An O atom (bonded to 3 Ga; 3.10 Å from the defect) at interstitial H (charge -1; as H on metal; nearest metals Ga at 1.8 Å, In at 2.0 Å, Ga at 2.9 Å, In at 2.9 Å and In at 3.0 Å) in amorphous-phase InGaZnO4 was studied in HSE06 on r2SCAN geometries (remark: such values missed their lab check; a learned potential made the glass; usually not the lowest form at this charge), where its ¹⁷O quadrupole coupling C_Q (eQV_zz/h) equals 3.79 MHz.